DFT results

[DFT (PBEsol)] tetragonal MnFe6Pt2Ni intermetallic (P4mm) (remark: doubtful): single-crystal elastic constant C13 = 182.3 GPa, single-crystal elastic constant C33 = 240.6 GPa, single-crystal elastic constant C44 = 134.3 GPa, highest spin magnetic moment among all atomic sites = 2.863 μB, Poisson's ratio (Voigt–Reuss–Hill average) = 0.310
[DFT (PBEsol)] hexagonal ordered Na0.5Li0.5O (P63/mmc): single-crystal elastic constant C13 = 26.17 GPa, single-crystal elastic constant C33 = 137.3 GPa, single-crystal elastic constant C44 = 31.48 GPa, Poisson's ratio (Voigt–Reuss–Hill average) = 0.237, vL (polycrystal) = 6.821 km/s, polycrystalline transverse sound velocity = 4.004 km/s